First-principles data

crystal & space group & theory & remark & energy relative to the composition-weighted average of Ba2BiNbO6 and Sr2BiNbO6 in their I4/m forms [meV per atom] \\
\hline
tetragonal BaBiNbO6Sr & I-4 & SevenNet-0+D3(BJ) (machine-learned potential) & doubtful: the cell and its end members may not have kept one structure & 1.009 \\